DFT results

Q: What does r²SCAN give for a neutral $\mathrm{Zr_{Sb}}$ center in Zr$_{4}$AlC$_{2}$Sb [P-6m2] (periodic cell with 32 atoms)?
A: The average DOS within approximately ±0.4 eV of the Fermi level is 0.474 states/eV per atom.

Q: What does r2SCAN+D3(BJ)+SOC give for S [P3$_{2}$]?
A: The calculated max. energy gap near E$_{F}$ is 2.152 eV and the calculated gap between the highest occupied and lowest unoccupied levels is 2.152 eV.
When S (native sulfur, Fddd) is measured, the band gap is 2.6 eV (approximate).

Task: estimate the HLE16 result for a neutral Ga-on-S antisite (site 2 of 4) in Ga5Al3Se4S4 [P3m1] (48-atom cell).
Answer: calculated max. energy gap near E$_{F}$ 0.419 eV and calculated gap between the highest occupied and lowest unoccupied levels 0.000 eV

Task: estimate the r2SCAN+rVV10 result for a neutral $\mathrm{V_{Br}}$ center (site 1 of 3) in PbGe$_{2}$Br$_{6}$ [R-3m] (periodic cell with 36 atoms).
Answer: net spin magnetic moment per cell 1 μ_B and maximum spin magnetic moment on a single atom 0.153 μ_B

Task: estimate the PET-OMat-S (machine-learned potential) result for CoRhNi4Al8 [P2/m].
Answer: aggregate shear-wave velocity V$_{S}$ 4.024 km/s and θ$_{D}$ from elastic constants 558.3 K

Q: What does GGA-PBEsol give for Cr$_{2}$Pd$_{3}$Pt$_{3}$ [Fmmm]?
A: The average DOS within approximately ±0.4 eV of the Fermi level is 1.143 states/eV per atom, the degree of spin polarisation around E$_{F}$ is 56.43 %, the G$_{Hill}$ is 102.7 GPa, the Young's modulus (Voigt–Reuss–Hill average) is 268.3 GPa, the maximum spin magnetic moment on a single atom is 2.647 μ_B and the alloy formation enthalpy from the Pm-3m parent compounds CrPt$_{3}$ and CrPd$_{3}$ is -17.34 meV atom⁻¹.

Q: What does SOGGA give for Ca$_{2}$Pt$_{4}$Zn$_{3}$Sn [P-4m2]?
A: The average DOS within approximately ±0.4 eV of the Fermi level is 0.362 states/eV per atom.

Task: estimate the r2SCAN-L result for Sc$_{3}$BiTe$_{2}$ [I4/mmm] (remark: doubtful: it includes the strain energy of another functional's geometry).
Answer: formation energy -1.1 eV/atom

Task: estimate the MACE-MPA-0 (machine-learned potential) result for Fe$_{2}$CoNi$_{3}$ [Cmmm].
Answer: formation energy -0.1 eV/atom

Q: What does r²SCAN give for a $\mathrm{Sb_{W}}$ center (next to 1 C and 5 N) in NbW$_{3}$CN$_{3}$ [Cm] (1/9 substitution)?
A: The substitution energy is 4.2 eV.

Q: What does PET-OMat-S (machine-learned potential) give for CoCu2Al [R3m] (remark: without LO-TO splitting)?
A: The highest optical phonon frequency at Γ is 326 1/cm.

Task: estimate the r2SCAN+D3(BJ) result for a freestanding sheet of CuV$_{2}$F$_{12}$ [P-1] (number of layers: 2).
Answer: average nearest-neighbor distance 1.787 Å, thickness between the outermost atoms 15.38 Å and mean interlayer distance 8.261 Å

Task: estimate the r2SCAN+rVV10 result for a $\mathrm{Pb_{Tl}}$ center (site 1 of 2) in KNaTl$_{2}$Br$_{4}$ [P2/m] (1/8 substitution) (remark: doubtful: it includes the strain energy of another functional's geometry).
Answer: substitution energy 1.5 eV

Q: What does r²SCAN give for the (10-10) surface plane of Ti$_{3}$Co$_{2}$Ga$_{3}$ [P-62m] (film 22.8 angstroms in thickness)?
A: The E$_{surf}$ is 2.5 J m⁻².

Q: What does TASK give for a neutral $\mathrm{V_{Ca}}$ center in Ca$_{6}$HfS$_{8}$ [Fm-3m] (periodic cell with 30 atoms) (remark: doubtful: the moment doesn't fit the electron count, so bands are partly filled on this k-mesh)?
A: The calculated max. energy gap near E$_{F}$ is 3.428 eV and the calculated gap between the highest occupied and lowest unoccupied levels is 0.000 eV.

Task: estimate the vdW-DF-cx result for TiHg [P4/mmm] (remark: doubtful: it includes the strain energy of another functional's geometry).
Answer: formation energy -0.2 eV/atom

Task: estimate the r²SCAN result for Sr$_{2}$LaMg$_{3}$Pd$_{6}$Hg$_{3}$ [F222].
Answer: mass density 8.175 g/cm^3, average nearest-neighbor distance 2.811 Å, lattice parameter a 5.932 Å, unit cell dimension b 12.55 Å, c-axis length 17.76 Å and average distance d$_{avg}$ from Sr to the 8 nearest atoms 3.262 Å

Q: What does HSE06 give for a neutral $\mathrm{V_{S}}$ center (site 5 of 5) in W$_{2}$Sn$_{2}$S$_{7}$Se [Cm] (36-atom host supercell, chemical potentials taken from the elemental phases) (remark: doubtful: it includes the strain energy of another functional's geometry)?
A: The ΔE$_{f}$ is 1.2 eV.

Q: What does GGA-PBEsol give for the (001) surface of Sn3AsTe2 [C2/m] (6.6 Å film)?
A: The workfunction is 4.7 eV.

Task: estimate the HSE06 result for S substituting for O (next to 2 Al and 1 V) in AlVO4 [Pnc2] (1 in 16).
Answer: substitution energy 3.8 eV

Task: estimate the HSE06 result for the (110) surface plane of Hf$_{2}$ZrCoCu$_{2}$Al$_{3}$ [Amm2] (film 3.7 angstroms in thickness).
Answer: E$_{vac}$ − E$_{VBM}$ 4.0 eV

Q: What does PET-OMat-S (machine-learned potential) give for a $\mathrm{As_{Sn}}$ center in Rh$_{6}$SnSb [Fm-3m] (1/4 substitution)?
A: The substitution energy is 0.4 eV.

Q: What does HSE06 give for a $\mathrm{Si_{Al}}$ center (site 2 of 3) in SrGa$_{2}$Al$_{6}$ [P4/mmm] (1/24 substitution) (remark: doubtful)?
A: The substitution energy is 0.7 eV.

Task: estimate the HSE06 result for a neutral $\mathrm{Au_{Pt}}$ center in Mg$_{4}$Pt$_{2}$PdAu [R-3m] (32-atom host supercell, chemical potentials taken from the elemental phases) (remark: doubtful: it includes the strain energy of another functional's geometry).
Answer: ΔE$_{f}$ 0.8 eV

Q: What does MACE-MPA-0 (machine-learned potential) give for a neutral Sn vacancy (13-fold site) in Nb2Ru3Sn2 [R3m] (28-atom cell, from the pure elements)?
A: The ΔE$_{f}$ is 2.6 eV.

Q: What does r²SCAN give for a $\mathrm{Ti_{Zr}}$ center in ZrNi$_{2}$Al$_{5}$ [I4/mmm] (1/5 substitution)?
A: The lattice parameter a is 3.981 Å, the c-axis length is 14.45 Å, the average distance from the impurity site to the 12 nearest atoms is 2.854 Å and the relative variation of the volume per atom is -1.074 %.

Q: What does BEEF-vdW give for a $\mathrm{P_{S}}$ center in LuSBr [Pmmn] (1/8 substitution) (remark: doubtful: it includes the strain energy of another functional's geometry)?
A: The substitution energy is 3.3 eV.

Task: estimate the HSE06 result for Cu substituting for Al (site 2 of 2) in SrAl4O7 [C2/c] (1 in 16).
Answer: substitution energy 8.2 eV

Task: estimate the TASK result for ZrTe$_{2}$ [P6$_{3}$mc].
Answer: average DOS within approximately ±0.4 eV of the Fermi level 0.170 states/eV per atom

Task: estimate the PET-OMat-S (machine-learned potential) result for the (001) surface of TaPd3 [Pmmn] (4.8 Å film).
Answer: E$_{surf}$ 1.6 J m⁻²

Q: What does r²SCAN give for Re substituting for Si (site 4 of 5) in 15R-SiC [R3m] (1 in 35)?
A: The lattice parameter a is 3.088 Å, the c-axis length is 37.89 Å, the average distance from the impurity site to the 4 nearest atoms is 2.003 Å and the relative variation of the volume per atom is 0.930 %.

Q: What does GGA-PBEsol give for the (10-10) surface plane of Sc$_{3}$Cu$_{4}$Si$_{2}$ [P-62m] (film 21.9 angstroms in thickness)?
A: The workfunction is 3.5 eV.